SnGe7 in Pm, neutral Ge vacancy (site 11 of 14), 32-atom cell by HISS → electronic density of states near the Fermi level (within about 0.4 eV) 0.118 states/eV per atom
CrPd5Te in P4/mmm, neutral Pd on the Te site (Pd_Te), 28 atoms per supercell by r²SCAN (remark: not the ground state) → electronic density of states near the Fermi level (within about 0.4 eV) 0.775 states/eV per atom, near-E_F spin polarization 46.69 %, total spin moment m_s of the cell 12.84 μB, largest local spin magnetic moment μ_spin 3.432 μB
GaAl5N3As3 in P1, neutral N vacancy (site 1 of 3), 24-atom cell by GGA-PBEsol → electronic density of states near the Fermi level (within about 0.4 eV) 0.224 states/eV per atom
B20 PtAl in P2_13 by GGA-PBEsol → electronic density of states near the Fermi level (within about 0.4 eV) 0.233 states/eV per atom
Mg3AuZn8 in R3m, substitutional Ga on the Zn site (Ga_Zn) (site 2 of 4), 12.5% Ga-doped by TM → electronic density of states near the Fermi level (within about 0.4 eV) 0.249 states/eV per atom
TaNb4Ge3 in C2/c, neutral Nb on the Ta site (Nb_Ta), 32 atoms per supercell by HSE → electronic density of states near the Fermi level (within about 0.4 eV) 0.414 states/eV per atom
Pb2TiNbO6 in P4/mmm by GGA-PBEsol → electronic density of states near the Fermi level (within about 0.4 eV) 0.263 states/eV per atom
Au in Fm-3m, Y substituting for Au, 1 in 27 by r²SCAN → electronic density of states near the Fermi level (within about 0.4 eV) 0.314 states/eV per atom